Computed values

At the PET-OMat-S (machine-learned potential) level, BGa2AlN4 (P-42m) shows a bulk modulus K of 209 GPa.
According to MACE-MPA-0 (machine-learned potential), Pd2GeSi (Pmm2) has a bulk modulus K of 123 GPa.